DFT results

Crystal  Space group  Case  Method  Remark  Result
amorphous SiO2 bearing 4.1 OH per nm², with adsorbed TaF5  -  molecular adsorption, coverage 0.69 nm⁻²  r²SCAN+rVV10  one small patch, and a learned potential made the glass; the surface is metastable, as it has a lower form  shortest Ta_ads–O_surf bond distance 2.19 Å; O-H(surf)···F hydrogen bond length (shortest, H···F) 1.80 Å; largest Ta-F bond length change upon adsorption 0.078 Å
amorphous InGaZnO4 (a-InGaZnO4)  -  O atom (neighbours Ga at 1.90 Å (which has 5 O), Ga at 1.91 Å (5 O), In at 2.16 Å (6 O), In at 2.26 Å (6 O)), quenched, defect-free, sample ID 8, 1 eV broadening applied, energy calibrant: measured ZnO peak  r²SCAN with half a core hole  such values missed their lab check; a learned potential made the glass  photon energy at which the O K-edge absorption cross section first reaches 0.25 Mb 532.32 eV; O K-edge absorption centroid position in the 528–548 eV window 539.53 eV; O K-edge NEXAFS peak position (1st of 2) 534.4 eV; E_peak (O K-edge XAS, 2nd of 2 peaks) 540.9 eV
aqueous cleavage of the Si-N bond of SiCl(OH)2-NHSiH3 (a cluster model of nitride with leftover Cl) by HF with H3O⁺  -  explicit solvation by 3 extra waters, 1 molar etchant in preassociated form, associative channel  ωB97M-V/SMD//B3LYP-D4  this method missed its lab check; the change with temperature is unreliable; ωB97M-V's Si-N barriers are far below those from measured etch rates  overall free-energy barrier ΔG‡ (80 °C, largest climb from the reactants or any earlier minimum) 54.7 kJ mol⁻¹; lg(k/s⁻¹) per bond from Eyring theory at 80 °C and c(preassociated etchant) = 1 mol/L 4.8
Ge_i in amorphous Ru50Ta50  -  geometry-optimized from the largest cavities, site average  RPBE on r²SCAN geometries  not checked against measurements; a learned potential made the glass  dissolution energy relative to bulk Ge -0.30 eV; insertion energy at the transition state of the easiest hop, with respect to bulk Ge 0.90 eV
ScAl7N8  Cm  interstitial Co, an ordered alloy  r²SCAN with HSE06 band edges  a lower state may be missing; such peaks were too low in GaN  free-to-bound emission peak (radiative electron capture, initial q = +2) 2.54 eV
[ZnF2(OH)(H2O)]⁻ in aqueous solution  -  tetrahedral, spin multiplicity 1  ωB97M-V/SMD//B3LYP-D4 with no outer waters  -  Zn IAO atomic charge 1.57 e; mean q_IAO per F ligand -0.89 e; hydroxide ligand IAO charge -0.84 e; net charge on the water ligand from IAO population analysis 0.06 e; IAO charge on the most positive H 0.433 e
adsorbate-free Ir (111) facet  -  Cl atom (in Cl2Si; bonded to Si) of reacted SiH2Cl2 (split into Cl2Si (on Ir) and 2 × H (on Ir)), coverage 0.98 × 10¹⁴ cm⁻²  PBEsol ΔSCF on r²SCAN+rVV10 geometries  not checked against measurements; other products may be lower  BE(Cl 2p3/2) + Φ(adsorbate-free surface) − BE(Cl 2p3/2, Cl bonded to Si in SiH2Cl2 gas) -1.76 eV
shorted metal-ferroelectric-metal structure of Pca2_1 Hf0.5Zr0.5O2(001) with Mo(110) as top and bottom electrodes  -  8 cation planes thick, ordered alloy, bcc Mo strained to fit the film, abrupt single-domain model, polarization counted from cubic fluorite, with 1/2 O added and 1/2 H added for each outermost cation at its top interface, polarized toward the top interface, at the interface that the polarization points away from  r²SCAN+rVV10  not checked against measurements  areal density of Hf(film)–Mo(electrode) contacts 12.6 per nm²; shortest Hf(film)–Mo(electrode) distance 2.94 Å; mean interfacial bond length between film Hf and electrode Mo 3.41 Å
amorphous In-Ga mixed oxide with a molar In-to-Ga ratio of 1:1  -  O atom (neighbours Ga at 1.89 Å (which has 3 O), Ga at 1.93 Å (5 O), Ga at 1.94 Å (4 O); 3.05 Å from the defect) at an O vacancy (charge +1; the missing O was bonded to 3 Ga; nearest metals Ga at 1.8 Å, Ga at 2.5 Å, Ga at 2.7 Å, In at 3.0 Å and Ga at 3.3 Å)  HSE06 on r²SCAN geometries  a learned potential made the glass; it may ionize in a larger cell; this form is never the stable one in HSE06  s-orbital spin population in the atom's PAW sphere 0.008 electrons; p component of the local spin magnetization in the PAW sphere 0.034 electrons
fluorinated monoclinic HfO2(-111), with 18.3 F per nm²  -  band of the Hf-F stretch of F bonded to two Hf (mixed with the antisymmetric Hf-F stretch of F bonded to three Hf; skeletal bend at Hf bonded to five F and three O; 6 modes per cell), 1.3 nm² cell  r²SCAN+rVV10  -  average length of the bonds undergoing the stretching vibration 2.008 Å; Cartesian interatomic force constant along the bond 12.9 eV/Å²
tantalum monocarbide  Fm-3m, #225  mode I cleavage on (100), cleaved between atomic layers 2.23 Å apart, each surface terminated by both Ta and C  r²SCAN  -  surface broken bond density Db 20.1 per nm²; longitudinal modulus along the plane normal 787 GPa
amorphous In-Zn mixed oxide with a molar In-to-Zn ratio of 1:5  -  In atom (with a share of the trapped electrons; neighbours O at 2.10, 2.21 and 2.23 Å; nearest metal Zn at 2.60 Å; 4.26 Å from the defect) at interstitial H (charge -1; as a hydroxyl; nearest metals Zn at 2.3 Å, Zn at 2.3 Å, Zn at 2.6 Å, Zn at 2.7 Å and Zn at 2.9 Å)  LAK ΔSCF on r²SCAN geometries  not checked against measurements; a learned potential made the glass; it may ionize in a larger cell; metals trap two of the electrons, and in HSE06 such forms are almost never as stable as charge +1; without the cell's charged background, about 0.2 eV higher per unit of positive charge  In 3d core-level shift (CLS) from the mean In binding energy in the pristine film -0.77 eV
fragmentation of adsorbed SiBr3N(CH3)2 into N(CH3)2 and SiBr3 adspecies on Si-terminated t-MoSi2(112)  -  -  rev-vdW-DF2  not checked against measurements  ΔE_rxn (species adsorbed separately) -0.97 eV
isolated neutral Rh–Bi atom pair  -  lowest-energy electronic solution found, vs. two non-interacting atoms  scalar-relativistic MP2  not checked against measurements; lacks spin-orbit coupling, which matters here; far from CCSD(T), as second order isn't enough  interatomic potential at 1.8 Å 4.448 eV; interatomic potential at 2 Å -1.644 eV; interatomic potential at 2.2 Å -3.801 eV; interatomic potential at 2.4 Å -4.307 eV
the reaction Al(CH3)Cl* → Al(CH3)* + Cl* on Al/Ir-terminated IrAl(110)  -  -  harmonic transition-state theory on rev-vdW-DF2  this method missed its lab check on barriers  200 °C forward rate constant, log10(k/s⁻¹) 10.5; 300 °C forward rate constant, log10(k/s⁻¹) 10.8; 400 °C forward rate constant, log10(k/s⁻¹) 11.1; log10(k_rev/s⁻¹) at 300 °C, per site at unit coverages 11.0
isolated neutral Be–I atom pair  -  lowest-energy electronic solution found, vs. two non-interacting atoms  scalar-relativistic CCSD(T)  not checked against measurements  interatomic potential at 1 Å 51.13 eV; interatomic potential at 1.1 Å 34.78 eV; interatomic potential at 1.2 Å 23.20 eV; interatomic potential at 1.3 Å 14.90 eV; interatomic potential at 1.4 Å 8.992 eV; interatomic potential at 1.5 Å 4.865 eV
bare Ru(0001)  -  reaction HfCp(OMe)3 → Hf(C5H5)(OMe)2* + OMe* (HfCp(OMe)3 = (cyclopentadienyl)trimethoxohafnium), 1.01 nm² cell  r²SCAN+rVV10  -  qB(reacting Ru, TS) from Bader charge analysis 0.25 e; qB(reacting Hf, TS) from Bader charge analysis 2.19 e; qB(reacting O, TS) from Bader charge analysis -1.09 e
Mo(CO)3⁻ formation by electron attachment to gas-phase MoH(CO)3 with loss of a neutral hydrogen atom  -  -  r²SCAN-D4//ωB97X-D3(BJ)  not checked against measurements  reaction threshold energy from thermochemistry at 0 K 0.36 eV
one Ir atom on free-standing pristine monolayer 1T-HfSe2  -  -  RPBE on r²SCAN+rVV10 geometries  the same calculation in r2SCAN+rVV10 missed its lab check  Eb at the lowest-energy site, relative to the free atom (positive = bound) 4.31 eV; energy at the top of the pass-through barrier, relative to the atom far from the sheet -3.14 eV
nickel monoaluminide  Pm-3m, #221  Al_Ni antisite paired with an Ni interstitial, energetically most favorable configuration among those sampled  r²SCAN + dilute-defect thermodynamics  not checked against measurements  E_f^eff (300 °C, stoichiometric) 5.63 eV; Arrhenius formation energy at 300 °C in Al-rich material (0.2 at.% excess Al) 4.94 eV; Arrhenius formation energy at 300 °C in Ni-rich material (0.2 at.% excess Ni) 5.97 eV
hydrogen at an interstitial site near the junction of monoclinic-phase HfO2(001) and amorphous SiO2  -  depth of 6.3 Å in amorphous SiO2 from interface 1, 1 O neighbor(s) in charge state +1, 1 Si neighbor(s) in charge state -1  HSE  one site in one model; shallow levels aren't counted; its depth differs with its charge  most stable charge state for EF at the valence band maximum of monoclinic HfO2 1 e; stable charge with the Fermi level at the CBM of monoclinic HfO2 -1 e
bare W(110) vs. a-SiO2 (4.1 OH/nm²)  -  initial uptake of (cyclopentadienyl)tris(dimethylamido)hafnium after the inhibitor pyrrole (100 Pa; a full layer wherever it stays), precursor partial pressure 10 Pa  transition-state theory on rev-vdW-DF2//r²SCAN+rVV10 (no better than guessing on published processes)  this method missed its lab check on sticking probabilities; first steps on ideal surfaces, not a film's selectivity; one patch of a glass that a learned potential made; the slab has a lower form; this approach missed its lab check on selectivity; uptake on SiO2 is rough; uptake on W(110) is rough  log10 of the uptake rate ratio of W(110) to SiO2 at 150 °C -17.5; log10 of the uptake rate ratio of W(110) to SiO2 at 250 °C -16.2; log10 of the uptake rate ratio of W(110) to SiO2 at 350 °C -15.3
dissociation of adsorbed CH3NH into adsorbed CH3 and NH on the Si-terminated NiSi2(111) surface  -  -  r²SCAN+rVV10//rev-vdW-DF2  not checked against measurements  ΔE_rxn (species adsorbed separately) 0.17 eV
the gas-phase reaction Ti(NMe2)(OMe)3 → Ti(NMe2)(OMe)2 + OMe  -  -  PBE0-D3(BJ)  not checked against measurements  bond dissociation enthalpy at 298 K 378.3 kJ mol⁻¹; entropy of reaction at 298 K and 1 bar 166 J/(mol K)